First-principles data

We ran r2SCAN meta-GGA on monoclinic B1 Ru2 V1 (P21/c) and found that its ΔEf is -0.40 eV/atom. When triclinic Cu3 Mo1 O6 (P-1) is calculated with r2SCAN meta-GGA, the ΔEf is -1.20 eV/atom. When tetragonal In1 N5 Y4 (I4/m) is calculated with DFT (PBEsol), the ΔEf is -1.43 eV/atom. We ran r2SCAN+rVV10 on monoclinic O5 Sn3 Te1 (P2/m) and found that its ΔEf is -1.62 eV/atom. When Ni3PdSb3 (R-3m) is calculated with r2SCAN+rVV10, the ΔEf is -0.27 eV/atom. We ran r2SCAN+rVV10 on BiAl2Se5 (P21/c) and found that its ΔEf is -0.74 eV/atom. We ran r2SCAN meta-GGA on GeTaN3 (Pmn21) and found that its ΔEf is -0.69 eV/atom. When monoclinic Cd1 Hf1 Li2 Mg1 O5 (C2) is calculated with r2SCAN meta-GGA, the ΔEf is -2.59 eV/atom. When CuCrO(AsO4) (C2/c) is calculated with r2SCAN meta-GGA, the ΔEf is -1.51 eV/atom. We ran r2SCAN meta-GGA on LiFe2Ni3Sb3 (Imm2) and found that its ΔEf is -0.24 eV/atom. We ran r2SCAN meta-GGA on HfTa2Sn3 (Fmmm) and found that its ΔEf is -0.18 eV/atom. When monoclinic B1 Ga2 (C2/c) is calculated with r2SCAN meta-GGA, the ΔEf is 0.11 eV/atom. When monoclinic Ag4 S3 Zn1 (P21) is calculated with r2SCAN+rVV10, the ΔEf is -0.29 eV/atom. We ran r2SCAN meta-GGA on rhombohedral Mn1 Ru3 Si4 (R3) and found that its ΔEf is -0.59 eV/atom. We ran r2SCAN+U on tetragonal Mn1 O5 Sr2 Y1 (P4/nmm) and found that its ΔEf is -3.04 eV/atom. When rhombohedral Al1 N6 Ta3 (R-3) is calculated with r2SCAN meta-GGA, the ΔEf is -1.29 eV/atom. We ran r2SCAN meta-GGA on tetragonal Al1 Ti2 V5 (P4/mmm) and found that its ΔEf is -0.17 eV/atom. When tetragonal Ca2 Cu5 N3 (P4/mmm) is calculated with r2SCAN meta-GGA, the ΔEf is -0.25 eV/atom. When monoclinic Co1 Na2 Ni1 O4 (C2/c) is calculated with r2SCAN meta-GGA, the ΔEf is -1.46 eV/atom. When rhombohedral Co1 O6 Sc2 Zr1 (R3) is calculated with r2SCAN+U, the ΔEf is -3.32 eV/atom. We ran r2SCAN meta-GGA on SrHf2CoP4 (P21/m) and found that its ΔEf is -1.06 eV/atom. When hexagonal Ga1 N3 Sc2 (P63/mmc) is calculated with r2SCAN meta-GGA, the ΔEf is -1.43 eV/atom. When Cr2ZnGe (Pmmn) is calculated with r2SCAN meta-GGA, the ΔEf is -0.02 eV/atom. When tetragonal Cu1 Ga1 Mg1 Mn1 O4 (I-4) is calculated with HSEsol, the ΔEf is -1.86 eV/atom.